Nd15Bi2O4(AsO4)15 [P1] by r2SCAN meta-GGA (remark: 4f moments left out) -> total magnetic moment per atom 0.00 μB per atom